{"compound": "CaNa2OF2", "space_group": "#123", "system": "neutral Na-site vacancy (V_{Na}), supercell size: 24 atoms, reference: pure elements", "method": "optB88-vdW", "defect formation energy [eV]": 3.36}